Within DFT (r2SCAN), RuIrSn6 [I4122] is found to have a volume per atom of 22 A^3/atom.
In2AsN [P21] was studied in r2SCAN+rVV10, where its volume per atom equals 21 A^3/atom.